Simulation summary

## (001) alpha-cristobalite germanium dioxide surface (space group No. 92), 12.6 Å film
HSE06@PBE results
computed band gap: 4.05 eV
measured: bulk GeO2 (amorphous): optical gap 5.63 eV